When an O vacancy (charge +1; the missing O was bonded to 1 In and 2 Zn; nearest metals Zn at 2.1 Å, Zn at 2.2 Å, In at 2.2 Å, Zn at 3.5 Å and In at 5.0 Å) in a-InGaZnO4 (low density, 5.24 g/cc) is calculated with HSE06 on r2SCAN geometries (remark: not checked against measurements; a learned potential made the glass; this form is never the stable one in HSE06), the rms width of the whole ESR spectrum from In, Ga and H hyperfine coupling is 444.8 mT, the standard deviation of the complete electron paramagnetic resonance line shape from hyperfine coupling to all indium, gallium and hydrogen nuclei but the single largest contributor is 33.4 mT and the spin delocalization (participation ratio, fraction of the ~170-atom cell) is 0.035.